{"formula": "RhSr2O3", "sg": "Immm", "case": "interstitial Si atom (Si_i)", "xc": "r2SCAN", "relaxation volume of one Si interstitial [Å3]": 25.5, "Si-induced change in net cell magnetic moment (one atom added) [μ_B]": 2.67}
{"formula": "NdNi6Ge4", "sg": "P-6m2", "case": "interstitial Si", "xc": "r2SCAN", "remark": "4f moments left out", "relaxation volume of one Si interstitial [Å3]": 19.4, "Si-induced change in net cell magnetic moment (one atom added) [μ_B]": 0.00}
{"formula": "α-strontium metasilicate", "case": "Si self-interstitial (Si_i)", "xc": "r2SCAN", "relaxation volume of one Si interstitial [Å3]": 8.3, "Si-induced change in net cell magnetic moment (one atom added) [μ_B]": 0.00}
{"formula": "Hg2MgSe2S", "sg": "Cmc2_1", "case": "interstitial Si atom (Si_i)", "xc": "r²SCAN+rVV10", "relaxation volume of one Si interstitial [Å3]": 12.6, "Si-induced change in net cell magnetic moment (one atom added) [μ_B]": 0.00}
{"formula": "Th5Pr3As8", "sg": "R-3m", "case": "interstitial Si atom (Si_i)", "xc": "r²SCAN+rVV10", "remark": "4f moments left out", "relaxation volume of one Si interstitial [Å3]": 16.8, "Si-induced change in net cell magnetic moment (one atom added) [μ_B]": 0.00}